Calculated properties

At the r²SCAN level, an O atom (neighbours Zn at 1.87 Å (which has 4 O), Zn at 1.99 Å (4 O), Zn at 2.06 Å (5 O), In at 2.24 Å (5 O)) in amorphous InGaZnO4 of low density (4.75 g/cm³) (defect-free, quenched sample 3) (remark: not checked against measurements; a learned potential made the glass) shows an initial-state O 1s core-level binding energy shift relative to the O average in the defect-free film of -0.22 eV.